monoclinic La2 Po1 Se2 (#12)
functional: r²SCAN
highest zone-centre vibration of the computed cell: 172.6 cm⁻¹

monoclinic ordered LiIn0.5Al0.5Se1.5S0.5 (#8)
functional: HSE
highest zone-centre vibration of the computed cell: 425.8 cm⁻¹
energy of mixing from Li2InAlSe4 and Li2InAlS4 in the I-42m structure: 2.739 meV/atom

PbSnSTe (P2/m)
functional: DFT-LDA
highest zone-centre vibration of the computed cell: 181.5 cm⁻¹

tetragonal Ag1 Nb1 O4 Rb2 (#82)
functional: r²SCAN
highest zone-centre vibration of the computed cell: 803.3 cm⁻¹